Simulation summary

With r2SCAN, we obtain for the (10-11) hexagonal CoIn8 surface (P-62m) a surface energy of 0.49 J m⁻².

With r2SCAN, we obtain for the (210) surface of MgPd2Au (Fm-3m) (remark: perhaps lowered by a distortion) a surface energy of 1.36 J m⁻².

With r2SCAN+rVV10, we obtain for the (110) surface of Hg2Ge2As3P (C2) a surface energy of 0.67 J m⁻².

Calculations on the (0001) rhombohedral InGeTe3 surface (R-3) with r2SCAN yield a surface energy of 0.04 J m⁻².

With r2SCAN+rVV10, we obtain for the (221) rock salt CdTe surface (remark: perhaps lowered by a distortion) a surface energy of 0.49 J m⁻².

Calculations on the (103) orthorhombic CdInBr3 surface (Pnma) with r2SCAN+rVV10 yield a surface energy of 0.24 J m⁻².

With r2SCAN, we obtain for the (001) tetragonal FeCo5Ga4 surface (P4/mmm) a surface energy of 2.28 J m⁻².

With r2SCAN, we obtain for the (100) cubic ReSi surface (P213) a surface energy of 2.58 J m⁻².

With r2SCAN, we obtain for the (010) orthorhombic Ca7Ge3O2 surface (Cmmm) a surface energy of 0.43 J m⁻².

With r2SCAN+rVV10, we obtain for the (10-1) monoclinic C6H6O8N4F4 surface (P21/c) a surface energy of 0.24 J m⁻².

Calculations on the (001) tetragonal YNiRh2B surface (P4/mmm) (no spin) with r2SCAN yield a surface energy of 2.23 J m⁻².

With r2SCAN, we obtain for the (100) cubic NdIr2 surface (Fd-3m) a surface energy of 1.97 J m⁻².

With r2SCAN, we obtain for the (211) tetragonal Hf5TaGe4 surface (P4/m) a surface energy of 1.95 J m⁻².

Calculations on the (010) surface of Ba4PdTaO8 (Cmmm) with r2SCAN yield a surface energy of 0.53 J m⁻².

With r2SCAN, we obtain for the (113) orthorhombic V2FeGe surface (Ama2) a surface energy of 2.19 J m⁻².

With r2SCAN+rVV10, we obtain for the (211) tetragonal Zr2Pd surface (I4/mcm) a surface energy of 1.94 J m⁻².

With r2SCAN, we obtain for the (116) tetragonal BeGeAs2 surface (I-42d) a surface energy of 1.00 J m⁻².

With r2SCAN+U, we obtain for the (100) surface of LiFeSi3O8 (P-1) (remark: perhaps lowered by a distortion) a surface energy of 1.10 J m⁻².

Calculations on the (210) surface of Nb5Te4 (I4/m) with r2SCAN (remark: perhaps lowered by a distortion) yield a surface energy of 0.40 J m⁻².

With r2SCAN, we obtain for the (211) cubic DyTl surface (Pm-3m) a surface energy of 0.95 J m⁻².

With r2SCAN+rVV10, we obtain for the (100) tetragonal SrSm2Se4 surface (I-42d) (remark: may be polar) a surface energy of 1.02 J m⁻².

Calculations on the (103) tetragonal BeIn2Se4 surface (I-4) with r2SCAN+rVV10 yield a surface energy of 0.68 J m⁻².

Calculations on the (20-21) surface of wurtzite MgTe (P63mc) with r2SCAN (remark: may be polar) yield a surface energy of 0.49 J m⁻².

Calculations on the (20-21) hexagonal Co2SbTe surface (P-6m2) with r2SCAN+rVV10 yield a surface energy of 1.00 J m⁻².